{"formula": "tetragonal NbO₂ (100)/zircon-type ZrSiO₄ (100)", "xc": "r2SCAN+rVV10", "W_sep [J m⁻²]": 1.19, "shortest interfacial contact distance [Å]": 2.08, "interfacial dipole energy [eV]": 0.204}
{"formula": "Cm B4C(010) on Fm-3m PoO2(111)", "xc": "r2SCAN+rVV10", "W_sep [J m⁻²]": 4.21, "shortest interfacial contact distance [Å]": 1.39, "interfacial dipole energy [eV]": 0.229}